First-principles data

2H-WSe2, Pt_W defect by DD-RSH-CAM => shortest Pt–Se separation, defect charge +1 2.42 Å, magnitude of the Pt displacement from its lattice site for defect charge +1 0.60 Å, shortest Pt–Se separation, defect charge 0 2.43 Å, magnitude of the Pt displacement from its lattice site for defect charge 0 0.66 Å, shortest Pt–Se separation, defect charge -1 2.42 Å, magnitude of the Pt displacement from its lattice site for defect charge -1 0.67 Å
substitutional Pt on the Mo site in freestanding 2H-MoSe2 monolayer by DFT-HSE06 (remark: such sites, shapes and spins missed their lab check) => distance from Pt to the nearest Se atom, charge state q = -1 2.43 Å, Q_B(Pt) at q = -1 -0.07 e, distance from Pt to the nearest Se atom, charge state q = -2 2.42 Å, Q_B(Pt) at q = -2 -0.07 e